DFT (PBEsol) gives SrAs [P-6m2, no. 187] a net spin moment of 0.00 μ_B/atom.
r2SCAN meta-GGA gives PbRb2F6 [P-3m1, no. 164] a net spin moment of 0.00 μ_B/atom.